Task: estimate the SG4 result for Cd₂MgSTe₂(11-20) [P3m1, no. 156] (thickness t = 4.4 Å).
Answer: ionization energy 5.71 eV